First-principles data

r²SCAN+rVV10 gives monoclinic Sr3Ge2As4 (space group C2/c, monoclinic) a band centre from the valence band top (filled shells, As 4p) of -1.76 eV.
r²SCAN+rVV10 gives monoclinic Cs2LiPaSe4 (space group P2/m, monoclinic) a band centre from the valence band top (filled shells, Se 4p) of -1.48 eV.
r²SCAN+rVV10 gives rhombohedral GaSiSe (space group R-3m, rhombohedral) a band centre from the valence band top (filled shells, Se 4p) of -3.46 eV.
r2SCAN gives Mn3Ga2Cr12Se24 (space group I-4m2) a band centre from the valence band top (filled shells, Cr 3d) of -2.28 eV, an electrons per atom (filled shells, Se 4p) of 4.7 and a band centre from the valence band top (filled shells, Se 4p) of -3.03 eV.
r²SCAN+rVV10 gives trigonal GdHBrCl (space group P-3m1, trigonal) a band centre from the valence band top (filled shells, Br 4p) of -1.81 eV, an electrons per atom (filled shells, Cl 3p) of 5.4 and a band centre from the valence band top (filled shells, Cl 3p) of -2.57 eV.
r²SCAN+rVV10 predicts that orthorhombic Rb2USe3S (space group Immm, orthorhombic) has a band centre from the valence band top (filled shells, Se 4p) of -1.66 eV, an electrons per atom (filled shells, S 3p) of 4.4 and a band centre from the valence band top (filled shells, S 3p) of -2.55 eV.
r²SCAN+rVV10 predicts that monoclinic LiBaBiSe3 (space group P2_1/m, monoclinic) has a band centre from the valence band top (filled shells, Se 4p) of -1.53 eV.
r2SCAN gives orthorhombic NaMnPaS4 (space group Imma, orthorhombic) a band centre from the valence band top (filled shells, S 3p) of -2.63 eV.